DFT results

When Tc on the Hf site in monoclinic hafnium oxide (total magnetic moment 2 μB for q = +1 and 3 μB for q = 0) is calculated with r²SCAN (remark: such values missed their lab check), the PL FWHM (0 K, electron capture, initial charge +1) is 0.57 eV.